1. amorphous InGaZnO4 with a surface OH density of 6.9 nm⁻², surface Zn atom (bonded to 3 O, and to N of the adsorbate; 1.0 Å below the adsorbate-free surface's top heavy atom) beside intact adsorbed SiMe2(NMe2)2, surface coverage 0.86 nm⁻²: HSE06 ΔSCF on r²SCAN+rVV10 geometries (remark: its lab check passed, but had no case like this; one small patch, and a learned potential made the glass; the surface is metastable, as it has a lower form; a bond of the surface opens) ΔE_B(Zn 2p3/2) relative to the substrate line -0.04 eV
2. RuCl(CO)2(ads) → Ru(CO)2(ads) + Cl(ads) on Al-terminated RuAl(100): harmonic transition-state theory on RPBE//rev-vdW-DF2 log10(k_f/s⁻¹) at 200 °C 11.1, log10(k_f/s⁻¹) at 300 °C 11.4, log10(k_f/s⁻¹) at 400 °C 11.6, base-10 logarithm of the per-site reverse rate constant in s⁻¹ at 300 °C and unit coverages 6.3
3. bare Ru(0001) against SiOCH (modelled by methylated amorphous SiO2 with 2.8 Si-CH3 and 1.4 OH per nm²), initial uptake of (1-ethyl-1,4-cyclohexadiene)(ethylbenzene)ruthenium after the inhibitor butanal (100 Pa; a layer with a one-molecule gap in each cell wherever it stays), precursor pressure at the surface 10 Pa: transition-state theory on r²SCAN+rVV10 (no better than guessing on published processes) (remark: this method missed its lab check on sticking probabilities; first steps on ideal surfaces, not a film's selectivity; one patch of a glass that a learned potential made; the limits are for a further step that takes 1 s or no time; the slab may have a lower form; this approach missed its lab check on selectivity; uptake on Ru(0001) is rough; uptake on SiOCH may be too low) lower bound on the orders of magnitude by which uptake is faster on Ru(0001) than on SiOCH at 150 °C -0.1, lower bound on the orders of magnitude by which uptake is faster on Ru(0001) than on SiOCH at 250 °C 0.3, lower bound on the orders of magnitude by which uptake is faster on Ru(0001) than on SiOCH at 350 °C 0.6, orders of magnitude by which uptake on Ru(0001) is faster than on SiOCH at 150 °C, upper limit 1.9, orders of magnitude by which uptake on Ru(0001) is faster than on SiOCH at 250 °C, upper limit 4.5, orders of magnitude by which uptake on Ru(0001) is faster than on SiOCH at 350 °C, upper limit 5.4
4. quartz (silica) [#154], Ge–C complex (Ge_Si–C_O), charge -2, atom: C with 2 Si at 1.75 to 1.79 Å and 1 Ge at 1.81 Å, part of the defect: r²SCAN ground-state Bader charge of C -2.33 e
5. (110)-oriented γ-TiAl with Al(CH3CH(CH2)CH3)3Br adsorbed on its Al-terminated surface: RPBE//rev-vdW-DF2 (remark: the same calculation in rev-vdW-DF2 missed its lab check) formation energy relative to Al(s), HBr(g), CH4(g) and H2(g) 8.65 eV
6. the gas-phase dissociation Y(NH2)2⁺ → Y(NH2) + NH2⁺: ωB97M-V//ωB97X-D3(BJ) (remark: not checked against measurements) dissociation energy at 0 K 9.27 eV
7. the reaction CCHC(C)CO* → CCHCC* + CO* on Ru(10-11): r²SCAN+rVV10//rev-vdW-DF2 (remark: not checked against measurements) energy of reaction with all species adsorbed separately -0.75 eV
8. H2O adsorbate on the Al/Ni-terminated NiAl(110) facet: detailed balance with unit sticking on optB88-vdW//rev-vdW-DF2 (remark: the same calculation in rev-vdW-DF2 missed its lab check on binding energies) log10 of the desorption rate constant in s⁻¹ at 200 °C 9.9, log10 of the desorption rate constant in s⁻¹ at 300 °C 10.7, log10 of the desorption rate constant in s⁻¹ at 400 °C 11.3